Relaxed structures from a DFT study of Al(CH3)3 adsorbed on Al-terminated γ-TiAl(110) precovered with 6.6 I per nm²

They can include metastable forms and reference structures, such as a clean host or a free molecule. Learned potentials proposed many of the starting structures, and made any amorphous part.

A slab (Al49C3H9I9Ti36), relaxed in rev-vdW-DF2 with the first 48 atoms held:
106
Lattice="12.1905 0 0 -4.0635 11.2331 0 0 0 30" pbc="T T F"
Al 0 1.404 6
Al 4.064 1.404 6
Al 8.127 1.404 6
Al 0 4.212 6
Al 4.064 4.212 6
Al 8.127 4.212 6
Al 0 7.021 6
Al 4.064 7.021 6
Al 8.127 7.021 6
Al 0 9.829 6
Al 4.064 9.829 6
Al 8.127 9.829 6
Ti 2.032 0 7.404
Ti 6.095 0 7.404
Ti 10.159 0 7.404
Ti 2.032 2.808 7.404
Ti 6.095 2.808 7.404
Ti 10.159 2.808 7.404
Ti -2.032 5.617 7.404
Ti 2.032 5.617 7.404
Ti 6.095 5.617 7.404
Ti -2.032 8.425 7.404
Ti 2.032 8.425 7.404
Ti 6.095 8.425 7.404
Al 0 1.404 8.808
Al 4.064 1.404 8.808
Al 8.127 1.404 8.808
Al 0 4.212 8.808
Al 4.064 4.212 8.808
Al 8.127 4.212 8.808
Al 0 7.021 8.808
Al 4.064 7.021 8.808
Al 8.127 7.021 8.808
Al 0 9.829 8.808
Al 4.064 9.829 8.808
Al 8.127 9.829 8.808
Ti 2.032 0 10.212
Ti 6.095 0 10.212
Ti 10.159 0 10.212
Ti 2.032 2.808 10.212
Ti 6.095 2.808 10.212
Ti 10.159 2.808 10.212
Ti -2.032 5.617 10.212
Ti 2.032 5.617 10.212
Ti 6.095 5.617 10.212
Ti -2.032 8.425 10.212
Ti 2.032 8.425 10.212
Ti 6.095 8.425 10.212
Al -0.003 1.441 11.568
Al 4.064 1.384 11.636
Al 8.14 1.352 11.598
Al 4.063 4.221 11.631
Al 8.127 4.179 11.566
Al -0.01 4.27 11.607
Al 8.129 7.018 11.58
Al 8.117 9.833 11.58
Al 4.069 7.024 11.723
Al -0.012 7.067 11.7
Al -0.004 9.822 11.742
Al 4.082 9.784 11.683
Ti 10.155 2.815 12.89
Ti 1.917 0.035 12.959
Ti 6.156 2.698 12.97
Ti 1.974 2.908 12.977
Ti 6.191 5.572 12.952
Ti 10.071 5.638 12.994
Ti -2.165 8.434 13.048
Ti 6.204 8.417 13.032
Ti 6.166 11.222 12.99
Ti 1.992 5.69 13.074
Ti 2.111 11.154 13.079
Ti 2.049 8.425 13.206
Al 4.253 4.295 14.35
Al 3.885 1.289 14.35
Al 8.317 1.313 14.396
Al -0.065 1.419 14.361
Al 8.175 4.199 14.362
Al -0.2 4.33 14.391
Al 8.093 6.983 14.495
Al 8.121 9.868 14.496
Al 5.221 6.948 15.02
Al 5.083 9.827 15.001
Al -1.145 7.012 15.073
Al -1.222 9.896 15.055
I 2.406 6.681 15.634
I 1.63 10.163 15.625
I 4.067 2.798 16.653
I 8.118 2.786 16.691
I 0.022 2.852 16.672
I 6.906 6.66 17.133
I -2.888 10.21 17.16
I -0.971 6.662 17.602
I 5.02 10.21 17.579
H 0.793 9.463 18.614
H 4.047 6.736 18.663
H 2.275 6.615 18.825
H 1.67 10.978 18.979
C 3.189 6.995 19.306
C 1.462 9.956 19.337
Al 3.106 8.927 19.731
H 3.327 6.423 20.241
H 0.884 10.068 20.273
H 5.365 9.194 21.001
H 4.465 10.73 21.045
C 4.358 9.634 21.079
H 3.982 9.384 22.087

A slab (Al49C3H9I9Ti36), relaxed in rev-vdW-DF2 with the first 48 atoms held:
106
Lattice="12.1905 0 0 -4.0635 11.2331 0 0 0 30" pbc="T T F"
Al 0 1.404 6
Al 4.064 1.404 6
Al 8.127 1.404 6
Al 0 4.212 6
Al 4.064 4.212 6
Al 8.127 4.212 6
Al 0 7.021 6
Al 4.064 7.021 6
Al 8.127 7.021 6
Al 0 9.829 6
Al 4.064 9.829 6
Al 8.127 9.829 6
Ti 2.032 0 7.404
Ti 6.095 0 7.404
Ti 10.159 0 7.404
Ti 2.032 2.808 7.404
Ti 6.095 2.808 7.404
Ti 10.159 2.808 7.404
Ti -2.032 5.617 7.404
Ti 2.032 5.617 7.404
Ti 6.095 5.617 7.404
Ti -2.032 8.425 7.404
Ti 2.032 8.425 7.404
Ti 6.095 8.425 7.404
Al 0 1.404 8.808
Al 4.064 1.404 8.808
Al 8.127 1.404 8.808
Al 0 4.212 8.808
Al 4.064 4.212 8.808
Al 8.127 4.212 8.808
Al 0 7.021 8.808
Al 4.064 7.021 8.808
Al 8.127 7.021 8.808
Al 0 9.829 8.808
Al 4.064 9.829 8.808
Al 8.127 9.829 8.808
Ti 2.032 0 10.212
Ti 6.095 0 10.212
Ti 10.159 0 10.212
Ti 2.032 2.808 10.212
Ti 6.095 2.808 10.212
Ti 10.159 2.808 10.212
Ti -2.032 5.617 10.212
Ti 2.032 5.617 10.212
Ti 6.095 5.617 10.212
Ti -2.032 8.425 10.212
Ti 2.032 8.425 10.212
Ti 6.095 8.425 10.212
Al -0.003 1.442 11.568
Al 4.064 1.383 11.636
Al 8.14 1.353 11.597
Al 4.063 4.22 11.631
Al 8.126 4.18 11.566
Al -0.01 4.271 11.607
Al 8.128 7.019 11.58
Al 8.116 9.834 11.58
Al 4.069 7.024 11.721
Al -0.012 7.068 11.702
Al -0.003 9.822 11.744
Al 4.082 9.784 11.68
Ti 10.154 2.817 12.89
Ti 1.915 0.036 12.96
Ti 6.156 2.698 12.969
Ti 1.974 2.907 12.977
Ti 6.188 5.574 12.952
Ti 10.069 5.641 12.995
Ti -2.167 8.435 13.049
Ti 6.2 8.418 13.032
Ti 6.164 11.224 12.988
Ti 1.996 5.689 13.075
Ti 2.116 11.153 13.079
Ti 2.054 8.424 13.206
Al 3.888 1.285 14.35
Al 8.316 1.317 14.396
Al -0.067 1.42 14.361
Al 8.173 4.202 14.362
Al -0.2 4.332 14.391
Al 4.255 4.292 14.35
Al 8.089 6.985 14.494
Al 8.117 9.869 14.496
Al 5.215 6.95 15.02
Al 5.072 9.83 14.996
Al -1.151 7.013 15.076
Al -1.227 9.897 15.057
I 2.409 6.672 15.64
I 1.633 10.153 15.619
I 4.068 2.793 16.652
I 8.117 2.795 16.691
I 0.021 2.856 16.672
I 6.879 6.661 17.14
I -2.896 10.213 17.16
I -0.971 6.673 17.605
I 5.032 10.238 17.572
H 0.703 9.683 18.626
H 2.219 6.86 18.797
H 4.003 6.916 18.849
H 1.636 11.193 18.842
C 1.405 10.212 19.291
C 3.084 7.223 19.375
Al 3.026 9.166 19.736
H 0.855 10.425 20.225
H 3.083 6.673 20.334
H 5.263 9.444 21.048
H 4.403 11.001 20.983
C 4.267 9.912 21.076
H 3.86 9.73 22.087

A slab (Al49C3H9I9Ti36), relaxed in rev-vdW-DF2 with the first 48 atoms held:
106
Lattice="12.1905 0 0 -4.0635 11.2331 0 0 0 30" pbc="T T F"
Al 0 1.404 6
Al 4.064 1.404 6
Al 8.127 1.404 6
Al 0 4.212 6
Al 4.064 4.212 6
Al 8.127 4.212 6
Al 0 7.021 6
Al 4.064 7.021 6
Al 8.127 7.021 6
Al 0 9.829 6
Al 4.064 9.829 6
Al 8.127 9.829 6
Ti 2.032 0 7.404
Ti 6.095 0 7.404
Ti 10.159 0 7.404
Ti 2.032 2.808 7.404
Ti 6.095 2.808 7.404
Ti 10.159 2.808 7.404
Ti -2.032 5.617 7.404
Ti 2.032 5.617 7.404
Ti 6.095 5.617 7.404
Ti -2.032 8.425 7.404
Ti 2.032 8.425 7.404
Ti 6.095 8.425 7.404
Al 0 1.404 8.808
Al 4.064 1.404 8.808
Al 8.127 1.404 8.808
Al 0 4.212 8.808
Al 4.064 4.212 8.808
Al 8.127 4.212 8.808
Al 0 7.021 8.808
Al 4.064 7.021 8.808
Al 8.127 7.021 8.808
Al 0 9.829 8.808
Al 4.064 9.829 8.808
Al 8.127 9.829 8.808
Ti 2.032 0 10.212
Ti 6.095 0 10.212
Ti 10.159 0 10.212
Ti 2.032 2.808 10.212
Ti 6.095 2.808 10.212
Ti 10.159 2.808 10.212
Ti -2.032 5.617 10.212
Ti 2.032 5.617 10.212
Ti 6.095 5.617 10.212
Ti -2.032 8.425 10.212
Ti 2.032 8.425 10.212
Ti 6.095 8.425 10.212
Al 0.006 1.393 11.62
Al 4.064 1.403 11.568
Al 8.121 1.396 11.62
Al 0.011 4.232 11.61
Al 8.12 4.226 11.61
Al 0.007 7.032 11.573
Al 4.062 7.001 11.578
Al 8.121 7.021 11.572
Al 0.005 9.833 11.646
Al 4.066 9.828 11.617
Al 8.12 9.832 11.622
Al 4.06 4.196 11.652
Ti 10.165 2.894 12.948
Ti 1.967 2.802 13.114
Ti 6.157 2.8 13.118
Ti 6.115 5.534 13.133
Ti -2.02 5.638 13.096
Ti 2 5.563 13.133
Ti 6.076 8.429 13.065
Ti -2.07 8.492 13.126
Ti 2.091 8.469 13.125
Ti -2.058 11.221 13.109
Ti 2.066 11.221 13.104
Ti 6.087 11.168 13.09
Al 4.064 1.401 14.119
Al 0.013 7.091 14.134
Al 4.077 6.983 14.154
Al 8.104 7.03 14.15
Al -0.287 1.429 14.28
Al 8.413 1.432 14.281
Al 4.052 4.143 14.575
Al -0.109 4.173 14.592
Al 8.248 4.166 14.588
Al 4.072 9.844 14.569
Al 0.015 9.855 14.561
Al 8.105 9.85 14.563
I 1.887 1.361 15.811
I 6.236 1.373 15.81
I 2.026 6.913 15.934
I -2.016 6.976 15.901
Al 6.087 10.898 15.912
I 6.094 6.869 15.971
H 3.473 9.037 16.692
H 8.678 9.014 16.701
C 4.267 9.804 16.706
C 7.905 9.802 16.702
I 4.053 4.066 17.245
I -0.048 4.172 17.238
I 8.194 4.162 17.241
H -3.845 10.646 17.25
H 7.127 9.36 17.349
I 0.014 9.878 17.251
H 3.843 10.653 17.259
H 5.032 9.337 17.352
C 10.156 0.842 17.491
H 9.281 1.504 17.543
H 11.043 1.49 17.549
H 10.148 0.2 18.39

A slab (Al49C3H9I9Ti36), relaxed in rev-vdW-DF2 with the first 48 atoms held:
106
Lattice="12.1905 0 0 -4.0635 11.2331 0 0 0 30" pbc="T T F"
Al 0 1.404 6
Al 4.064 1.404 6
Al 8.127 1.404 6
Al 0 4.212 6
Al 4.064 4.212 6
Al 8.127 4.212 6
Al 0 7.021 6
Al 4.064 7.021 6
Al 8.127 7.021 6
Al 0 9.829 6
Al 4.064 9.829 6
Al 8.127 9.829 6
Ti 2.032 0 7.404
Ti 6.095 0 7.404
Ti 10.159 0 7.404
Ti 2.032 2.808 7.404
Ti 6.095 2.808 7.404
Ti 10.159 2.808 7.404
Ti -2.032 5.617 7.404
Ti 2.032 5.617 7.404
Ti 6.095 5.617 7.404
Ti -2.032 8.425 7.404
Ti 2.032 8.425 7.404
Ti 6.095 8.425 7.404
Al 0 1.404 8.808
Al 4.064 1.404 8.808
Al 8.127 1.404 8.808
Al 0 4.212 8.808
Al 4.064 4.212 8.808
Al 8.127 4.212 8.808
Al 0 7.021 8.808
Al 4.064 7.021 8.808
Al 8.127 7.021 8.808
Al 0 9.829 8.808
Al 4.064 9.829 8.808
Al 8.127 9.829 8.808
Ti 2.032 0 10.212
Ti 6.095 0 10.212
Ti 10.159 0 10.212
Ti 2.032 2.808 10.212
Ti 6.095 2.808 10.212
Ti 10.159 2.808 10.212
Ti -2.032 5.617 10.212
Ti 2.032 5.617 10.212
Ti 6.095 5.617 10.212
Ti -2.032 8.425 10.212
Ti 2.032 8.425 10.212
Ti 6.095 8.425 10.212
Al 8.136 1.345 11.609
Al 0.002 1.436 11.566
Al 4.064 1.398 11.63
Al 4.063 4.235 11.637
Al 8.131 4.174 11.568
Al -0.014 4.263 11.596
Al 8.139 7.016 11.58
Al 8.127 9.831 11.581
Al 4.066 7.028 11.747
Al -0.019 7.065 11.678
Al -0.006 9.826 11.719
Al 4.075 9.782 11.705
Ti 10.165 2.798 12.89
Ti 1.942 0.043 12.951
Ti 6.153 2.711 12.979
Ti 1.971 2.921 12.968
Ti 6.215 5.582 12.96
Ti 10.092 5.624 12.987
Ti -2.133 8.431 13.031
Ti 6.187 11.208 12.997
Ti 1.941 5.698 13.08
Ti 6.234 8.414 13.05
Ti 2.062 11.162 13.075
Ti 2.005 8.426 13.206
Al 4.238 4.337 14.349
Al 3.87 1.329 14.35
Al 8.329 1.282 14.391
Al -0.043 1.414 14.363
Al 8.197 4.196 14.36
Al -0.187 4.297 14.396
Al 8.142 6.979 14.497
Al 8.171 9.864 14.494
Al -0.999 7.018 14.992
Al -1.143 9.899 15.016
Al 5.299 6.953 15.061
Al 5.223 9.835 15.08
I 2.433 6.699 15.618
I 1.657 10.18 15.643
I 0.008 2.818 16.693
I 4.057 2.828 16.651
I 8.104 2.757 16.67
I -2.8 10.188 17.14
I 6.968 6.635 17.161
I -0.967 6.603 17.568
I 5.038 10.172 17.609
H 3.39 7.08 18.627
H 2.441 5.575 18.804
H 1.859 9.897 18.79
H 0.079 9.864 18.927
C 2.681 6.542 19.277
C 1.019 9.54 19.405
Al 1.068 7.593 19.744
H 3.226 6.302 20.208
H 1.075 10.081 20.367
H -0.304 5.744 20.971
C -0.165 6.832 21.081
H -1.162 7.301 21.068
H 0.25 6.996 22.091

A slab (Al49C3H9I9Ti36), relaxed in rev-vdW-DF2 with the first 48 atoms held:
106
Lattice="12.1905 0 0 -4.0635 11.2331 0 0 0 30" pbc="T T F"
Al 0 1.404 6
Al 4.064 1.404 6
Al 8.127 1.404 6
Al 0 4.212 6
Al 4.064 4.212 6
Al 8.127 4.212 6
Al 0 7.021 6
Al 4.064 7.021 6
Al 8.127 7.021 6
Al 0 9.829 6
Al 4.064 9.829 6
Al 8.127 9.829 6
Ti 2.032 0 7.404
Ti 6.095 0 7.404
Ti 10.159 0 7.404
Ti 2.032 2.808 7.404
Ti 6.095 2.808 7.404
Ti 10.159 2.808 7.404
Ti -2.032 5.617 7.404
Ti 2.032 5.617 7.404
Ti 6.095 5.617 7.404
Ti -2.032 8.425 7.404
Ti 2.032 8.425 7.404
Ti 6.095 8.425 7.404
Al 0 1.404 8.808
Al 4.064 1.404 8.808
Al 8.127 1.404 8.808
Al 0 4.212 8.808
Al 4.064 4.212 8.808
Al 8.127 4.212 8.808
Al 0 7.021 8.808
Al 4.064 7.021 8.808
Al 8.127 7.021 8.808
Al 0 9.829 8.808
Al 4.064 9.829 8.808
Al 8.127 9.829 8.808
Ti 2.032 0 10.212
Ti 6.095 0 10.212
Ti 10.159 0 10.212
Ti 2.032 2.808 10.212
Ti 6.095 2.808 10.212
Ti 10.159 2.808 10.212
Ti -2.032 5.617 10.212
Ti 2.032 5.617 10.212
Ti 6.095 5.617 10.212
Ti -2.032 8.425 10.212
Ti 2.032 8.425 10.212
Ti 6.095 8.425 10.212
Al -0.005 1.388 11.584
Al 4.061 1.408 11.578
Al 8.128 1.401 11.582
Al -0.005 4.213 11.591
Al 4.064 4.239 11.63
Al 8.135 4.21 11.617
Al -0.015 7.013 11.613
Al 8.136 7.029 11.574
Al -0.009 9.844 11.615
Al 4.061 9.822 11.641
Al 8.133 9.825 11.646
Al 4.055 7.015 11.704
Ti 6.142 5.605 13.046
Ti 2.006 8.486 12.985
Ti 6.062 0.015 13.095
Ti 2.01 2.833 13.053
Ti 10.151 2.843 13.11
Ti 6.112 2.872 13.105
Ti 2.03 5.556 13.103
Ti 10.149 5.602 13.084
Ti -1.972 8.43 13.116
Ti 6.082 8.432 13.055
Ti -2.015 11.171 13.147
Ti 6.089 11.169 13.138
Al 0.001 1.402 14.163
Al 8.131 1.409 14.161
Al 4.034 1.466 14.164
Al 8.155 7.036 14.158
Al -0.008 4.231 14.293
Al 0.205 7.021 14.263
Al 4.099 4.297 14.442
Al 8.105 4.252 14.568
Al 3.944 9.748 14.576
Al 0.108 9.773 14.603
Al 8.11 9.756 14.586
Al 2.898 7.205 15.089
I 5.73 7.003 15.519
I 6.081 1.39 15.911
I -1.869 6.916 15.899
I 1.993 1.201 15.979
I 10.178 1.436 15.967
Al 2.102 4.889 15.995
H 5.002 4.214 16.543
H -0.114 3.465 16.774
C 3.92 4.127 16.763
H 3.763 3.099 17.115
C 2.45 6.826 17.101
C 0.614 4.197 17.16
H 1.886 7.775 17.161
I 8.071 9.629 17.233
I 4.102 9.917 17.249
I 8.01 4.324 17.253
I 0.055 9.786 17.276
H 3.826 4.791 17.641
H 0.023 5.039 17.556
H 3.408 6.974 17.618
H 1.851 6.166 17.752
H 1.097 3.698 18.022

A slab (Al49C3H9I9Ti36), relaxed in rev-vdW-DF2 with the first 48 atoms held:
106
Lattice="12.1905 0 0 -4.0635 11.2331 0 0 0 27.5" pbc="T T F"
Al 0 1.404 6
Al 4.064 1.404 6
Al 8.127 1.404 6
Al 0 4.212 6
Al 4.064 4.212 6
Al 8.127 4.212 6
Al 0 7.021 6
Al 4.064 7.021 6
Al 8.127 7.021 6
Al 0 9.829 6
Al 4.064 9.829 6
Al 8.127 9.829 6
Ti 2.032 0 7.404
Ti 6.095 0 7.404
Ti 10.159 0 7.404
Ti 2.032 2.808 7.404
Ti 6.095 2.808 7.404
Ti 10.159 2.808 7.404
Ti -2.032 5.617 7.404
Ti 2.032 5.617 7.404
Ti 6.095 5.617 7.404
Ti -2.032 8.425 7.404
Ti 2.032 8.425 7.404
Ti 6.095 8.425 7.404
Al 0 1.404 8.808
Al 4.064 1.404 8.808
Al 8.127 1.404 8.808
Al 0 4.212 8.808
Al 4.064 4.212 8.808
Al 8.127 4.212 8.808
Al 0 7.021 8.808
Al 4.064 7.021 8.808
Al 8.127 7.021 8.808
Al 0 9.829 8.808
Al 4.064 9.829 8.808
Al 8.127 9.829 8.808
Ti 2.032 0 10.212
Ti 6.095 0 10.212
Ti 10.159 0 10.212
Ti 2.032 2.808 10.212
Ti 6.095 2.808 10.212
Ti 10.159 2.808 10.212
Ti -2.032 5.617 10.212
Ti 2.032 5.617 10.212
Ti 6.095 5.617 10.212
Ti -2.032 8.425 10.212
Ti 2.032 8.425 10.212
Ti 6.095 8.425 10.212
Al 0.005 1.401 11.635
Al 4.065 1.415 11.584
Al 8.123 1.404 11.638
Al 0.004 4.236 11.621
Al 8.126 4.228 11.615
Al 0.007 7.031 11.59
Al 4.052 6.989 11.591
Al 8.128 7.018 11.585
Al 0.008 9.844 11.639
Al 4.048 9.826 11.592
Al 8.137 9.83 11.593
Al 4.062 4.188 11.676
Ti 10.158 2.894 12.986
Ti 6.063 8.425 13.006
Ti 6.086 11.161 12.978
Ti 2.027 0.008 13.107
Ti 6.11 0.01 13.104
Ti 10.145 5.65 13.114
Ti -2.018 8.505 13.116
Ti 2.054 8.473 13.115
Ti 1.909 2.804 13.154
Ti 6.221 2.804 13.156
Ti 6.128 5.53 13.163
Ti 2.015 5.553 13.162
Al 4.063 1.456 14.143
Al 4.089 7.012 14.191
Al 0.012 7.055 14.173
Al 8.095 7.083 14.185
Al 4.128 9.866 14.307
Al 8.043 9.869 14.284
Al -0.382 1.391 14.368
Al 8.526 1.395 14.394
Al 4.055 4.136 14.601
Al -0.149 4.181 14.643
Al 0.022 9.884 14.573
Al 8.291 4.169 14.653
I 1.797 1.299 15.85
I 6.319 1.329 15.84
I -2.043 7.107 15.929
I 6.093 6.863 16.006
I 2.06 7.004 15.96
H 8.565 9.611 16.832
H 10.409 1.774 16.932
H 3.543 9.572 17.014
I 4.043 4.036 17.254
I -0.039 4.235 17.272
I 8.196 4.239 17.29
I 0.028 9.919 17.263
Al 6.055 10.392 17.39
C 10.026 1.085 17.699
C 7.838 9.568 17.664
C 4.346 9.463 17.765
H 8.997 1.403 17.923
H 4.42 8.393 18.012
H 7.802 8.52 18.001
H 8.314 10.16 18.468
H 10.631 1.299 18.6
H 3.95 9.981 18.66
